r2SCAN predicts that Ru₃Al₂Sn [#164] (with the lattice vectors of Fe₃Al₂Sn) has a mean distance to the closest neighbouring atom of 2.531 Å and an avg. 1NN shell distance (Ru site) of 2.754 Å.
HSE06 gives OsSbS [P21/c] a calculated band gap of 1.92 eV. In the lab, OsSbS (P21/c) shows a band gap of 1.2 eV (thermal gap, from data above 700 K, resistivity vs temperature).
LDA gives Cu₂TiCl₆ [#146] (remark: doubtful) a directional harmonic mean hole mass ⟨1/mh*⟩⁻¹ of 1.296 m0.
DSH predicts that Sc2InAlN4 [Pm] (+2% uniaxial strain along [010], other dimensions held) has a calculated direct band gap of 3.507 eV.
r2SCAN predicts that Cu₂MnSiSe₄ [#121] has a maximum local spin moment of 4.423 Bohr magnetons.
PBEsol predicts that TaPd₂Ga [#123] (remark: doubtful) has a ħω_p,c of 5.477 eV and a (ρλ)_c of 11.56 10⁻¹⁶ Ω m².
AM05 predicts that indium nitride [#187] has a density of states within about 0.2 eV of the Fermi energy of 0.185 states/eV per atom and an average electron speed at the Fermi level of 3.973 10⁵ m/s.
HSE06 predicts that Ag3As11 [Cm] (-2% biaxial strain in the (001) plane) (remark: doubtful: a label or description may not fit the structure that was computed) has an εzz (z normal to the (001) plane) of 1.434 %.
MACE-MPA-0 (machine-learned potential) predicts that Zr6C2O [P-31m] has a bulk elastic modulus of 136 GPa.
vdW-DF2 predicts that Al₂BNP₂ [#8] has a heat of formation of -0.70 eV atom⁻¹.
SOGGA predicts that MgNbGa₂ [#123] (remark: without LO-TO splitting) has a highest phonon wavenumber at q = 0 (without LO–TO splitting) of 325 cm-1.
HSE06 predicts that AlInO₂ [#107] (-1% [110] uniaxial strain) has a calculated direct band gap of 3.617 eV.
r2SCAN+rVV10 predicts that Sc₄As₃S [#65] (remark: doubtful: it includes the strain energy of another functional's geometry) has a heat of formation of -1.79 eV atom⁻¹.
r2SCAN+D3(BJ) gives Sc2Ge [P-3m1] a crystallographic density Dx of 3.607 g/cm³, a mean distance to the closest neighbouring atom of 2.656 Å, a unit-cell edge length a of 3.798 Å, a unit-cell edge length c of 5.988 Å and a mean bond length between the Ge site and its 6 nearest neighbours of 2.656 Å.
r2SCAN gives YTlS₂ [#166] a lowest zone-center optical phonon frequency (negative if imaginary) of 46.65 cm-1, an average ε∞ of 6.502, an orientationally averaged refractive index in the long-wavelength limit of 2.550 and a birefringence (ne − no) of 0.119.
PET-OMat-S+D3(BJ) (machine-learned potential) predicts that HgZn₄Se₂Te₃ [#160] (+2.4% [112̄0] uniaxial strain) has a lowest zone-center optical phonon frequency (negative if imaginary) of 17.11 cm-1.